Calculated properties

compound & space group & case & functional & remark & magnetic moment per atom [μB per atom] \\
\hline
HfS3TeV & P3m1 & (0001) biaxial strain, ε = +3% & r²SCAN+rVV10 & - & 0.20 \\
InRhU & P-62m & - & N12 & - & 0.68 \\
Bi2PrZn3 & P-3m1 & (0001) biaxial strain, ε = +3.6% & DFT-r2SCAN & - & 0.41 \\
Fe2Pt7 & P-31m & - & DFT-PBEsol & - & 0.92 \\
CoPt7 & Fm-3m & - & DFT-PBEsol & - & 0.42 \\
Al2Co3 & P4/mmm & - & PBEsol+SOC & - & 0.40 \\
TiAlV2Pd12 & I4/mmm & - & DFT-r2SCAN & - & 0.16 \\
C2ErFe & Amm2 & - & PBEsol+SOC & - & 0.68 \\
Co2Ga2Se5 & P-3m1 & - & optB88-vdW & - & 0.23 \\
ClFeS & C2/m & - & rev-vdW-DF2 & - & 0.35 \\
Co2GeRe & Fm-3m & at the lattice parameters of MnCo2Ge & DFT (LDA) & - & 0.17 \\
Co3Ru4 & I4/mmm & - & DFT-r2SCAN & - & 0.98 \\
scheelite-type samarium orthoarsenate & - & - & HSE12 & - & 0.83 \\
MnPPd & Pmmn & ↑↑↓↓ spin order & DFT-HSE06 & - & 0.00 \\
H6Rb3Ru & Fm-3m & under 3 GPa & HSEsol & - & 0.10 \\
NpIr2Si2 & P4/nmm & - & DFT-PBEsol & not the ground state & 0.69 \\
S2Te4V3 & P3m1 & at the lattice parameters of Nb3S2Te4 & DFT (LDA) & - & 0.21 \\
F6In2MoNa & P4/mmm & P4/mmm ordering, 67% unlike pairs & DFT-r2SCAN & - & 0.30 \\
AsMnSrZn & P4/nmm & at the lattice parameters of SrMnZnP & DFT-r2SCAN & - & 0.52 \\
Ce2IrGe & P21/m & on the lattice of La2IrGe & rMS-RPBEl & - & 0.30 \\
cubic perovskite caesium manganese chloride & - & (001) biaxial strain, ε = +1.5% & DFT-r2SCAN & - & 0.00 \\
manganic oxide (Mn2O3) & R-3 & - & PBEsol+SOC & - & 1.59 \\
MnGe3SSe3 & Cm & - & PBEsol+SOC & not the ground state & 0.62 \\
Hf3FeIr2 & P4/mmm & +1.2% biaxial strain in the (001) plane & DFT-PBEsol & doubtful & 0.10 \\